crystal, space group, case, theory, result
Ca4CoNi3O4, Fmmm, -, DFT-PBEsol, mean density of states in a window of roughly ±0.4 eV centred on E_F 0.385 states/eV per atom; spin polarisation of the electronic states near the Fermi level -48.42 %; highest spin magnetic moment among all atomic sites 0.933 μ_B; energy relative to the composition-weighted average of CaNiO and CaCoO in their P42/mmc forms 8.735 meV/atom
AlMg3Ba2, R-3m, "neutral vacant Al site (VAl), supercell of 24 atoms", DFT-r2SCAN, mean density of states in a window of roughly ±0.4 eV centred on E_F 0.794 states/eV per atom
Au2Sc3Mg, Pmc2_1, "In incorporated on the Mg sublattice (InMg), 1 in every 4 substituted", mBEEF, mean density of states in a window of roughly ±0.4 eV centred on E_F 0.632 states/eV per atom
Au5La, P6/mmm, "Ta incorporated on the La sublattice (TaLa), 1 in every 6 substituted", DFT-r2SCAN, mean density of states in a window of roughly ±0.4 eV centred on E_F 0.481 states/eV per atom